Computed values

RuCoNi2 (space group Imm2), -0.75% uniaxial strain along [001] / GGA-PBEsol / total magnetic moment per atom: 0.8 μB per atom
Pd$_{3}$Co$_{2}$Fe$_{2}$ (space group R3m), +2.4% isotropic strain within the (0001) plane / r²SCAN / total magnetic moment per atom: 1.5 μB per atom
AlFe$_{4}$Co$_{8}$Si$_{3}$ (space group Pm$\bar{3}$m), +3% isotropic strain within the (001) plane / GGA-PBEsol / total magnetic moment per atom: 1.3 μB per atom
MnScCl$_{5}$ (space group C2/c), up-up-down-down magnetic structure / r²SCAN / total magnetic moment per atom: 0.0 μB per atom
neptunium trihydride (space group P$\bar{3}$m1), +2.4% isotropic strain within the (0001) plane / r²SCAN / total magnetic moment per atom: 0.0 μB per atom
CrMg$_{4}$STe$_{4}$ (space group I$\bar{4}$) / AM05 / total magnetic moment per atom: 0.4 μB per atom
Pd$_{2}$FeMn (space group I4/mmm) / r²SCAN (remark: not the ground state) / total magnetic moment per atom: 2.0 μB per atom
CoW$_{2}$Ta$_{2}$ (space group I4/mmm), constrained to the Ta$_{2}$W$_{2}$Ru lattice / optB88-vdW / total magnetic moment per atom: 0.2 μB per atom